DFT results

| Crystal | Symmetry | Theory | Elastic constant C11 [GPa] | Elastic constant C12 [GPa] | Elastic constant C13 [GPa] | Elastic constant C22 [GPa] | Elastic constant C23 [GPa] | Elastic constant C33 [GPa] |
|---|---|---|---|---|---|---|---|---|
| LaBO3 | P-1 | DFT (r2SCAN) | 217 | 78.0 | 80.5 | 217 | 55.8 | 190 |